{"compound": "triclinic C₁₂H₁₂BF₂N₃O", "space_group": "P1̄", "method": "r2SCAN+rVV10", "magnitude of CQ(O) [MHz]": 7.61, "O NQR frequency ν_NQR (highest line) [MHz]": 2.24}
{"compound": "hexagonal Zr₆VSb₂", "space_group": "P6̄2m", "method": "DFT-r2SCAN", "magnitude of CQ(Sb) [MHz]": 22.8, "Sb NQR frequency ν_NQR (highest line) [MHz]": 6.74}
{"compound": "tetragonal Ca₂NiIr₃Sb₄", "space_group": "P4̄m2", "method": "DFT-r2SCAN", "magnitude of CQ(Ni) [MHz]": 4.23, "Ni NQR frequency ν_NQR (highest line) [MHz]": 2.12}
{"compound": "hexagonal Mg₂RuSn", "space_group": "P6₃/mmc", "method": "DFT-r2SCAN", "magnitude of CQ(Ru) [MHz]": 11.2, "Ru NQR frequency ν_NQR (highest line) [MHz]": 3.35, "electric field gradient Vzz at Sn [×10²¹ V/m²]": 29.1, "asymmetry parameter η of the Sn EFG tensor": 0.00}
{"compound": "tetragonal Sc₄AsSe₄", "space_group": "I4/m", "method": "DFT-r2SCAN", "magnitude of CQ(As) [MHz]": 60.7, "As NQR frequency ν_NQR (highest line) [MHz]": 30.3, "electric field gradient Vzz at Se [×10²¹ V/m²]": -4.67, "asymmetry parameter η of the Se EFG tensor": 0.04}
{"compound": "hexagonal LuAuIn", "space_group": "P6̄2m", "method": "DFT-r2SCAN", "magnitude of CQ(In) [MHz]": 123, "In NQR frequency ν_NQR (highest line) [MHz]": 19.9}
{"compound": "tetragonal LiY₂AlO", "space_group": "P4/mmm", "method": "DFT-r2SCAN", "magnitude of CQ(O) [MHz]": 0.070, "O NQR frequency ν_NQR (highest line) [MHz]": 0.021}
{"compound": "RbK2CrCl6", "space_group": "P21/c", "method": "r2SCAN+U+rVV10", "magnitude of CQ(K) [MHz]": 1.84, "K NQR frequency ν_NQR (highest line) [MHz]": 1.03, "electric field gradient Vzz at Cr [×10²¹ V/m²]": 0.81, "asymmetry parameter η of the Cr EFG tensor": 0.42, "magnitude of CQ(Cr) [MHz]": 2.94, "Cr NQR frequency ν_NQR (highest line) [MHz]": 1.51}